First-principles data

Compound; Space group; System; Method; Remark; Result
HoRh2B2C; I4/mmm; -; PET-OMat-S (machine-learned potential); not the ground state; E_form -0.61 eV/atom
Al5As6In; R3, No. 146; neutral arsenic vacancy (site 1 of 4), 24-atom cell; MS1; doubtful; net μ_spin per cell 1.001 μB
NbReS2Te2; Imm2; neutral Te vacancy (next to 2 Nb and 1 Re), 36-atom cell, from the pure elements; PET-OMat-S (machine-learned potential); -; ΔE_f 1.77 eV
K2O4PTl; Imm2, No. 44; (100) surface plane, 5.7 Å film; HSE06; -; calculated energy gap 3.58 eV
CaGaNi2; C2/m, No. 12; substitutional sodium impurity at the calcium site (20-fold site), 1 in 9; BEEF-vdW; doubtful: it includes the strain energy of another functional's geometry; substitution energy E_sub 1.01 eV
Au3KNa2P2; R-3m, No. 166; -; SevenNet-0+D3(BJ) (machine-learned potential); -; E_form -0.42 eV/atom
Se2Y3; R-3m, No. 166; -; LDA; -; near-Fermi-level density of states (DOS, window half-width ≈ 0.4 eV) 0.803 states/eV per atom
AgIn2MnSe4; I-42m, No. 121; substitutional phosphorus impurity at the selenium site, 1 in 16; HSE12s; -; "net μ_spin per cell 19.2 μB; maximum local spin moment 4.588 μB"
Ta2O5; Pmmn; Y substituting for Ta, 25% Y; r2SCAN; -; "unit-cell edge length a 3.917 Å; cell length b 13.27 Å; unit-cell edge length c 3.875 Å; average of the 6 shortest interatomic distances from the doping site 2.221 Å; relative change in volume per atom 3.996 %"
BaPt2Zn4; -; slab model of the (100) surface, about 8 Å thick (on the ordered crystal's own axes); HSEsol; -; workfunction 3.87 eV
Al2NiRu2; I4mm, No. 107; neutral nickel-on-aluminum antisite defect (14-fold site), 25-atom cell; r2SCAN; -; "average outward displacement of the defect's nearest neighbors -0.019 Å; largest host-atom relaxation distance 0.040 Å"
Se4Sn3; C2/m, No. 12; -; optB86b-vdW; -; near-Fermi-level density of states (DOS, window half-width ≈ 0.2 eV) 0.410 states/eV per atom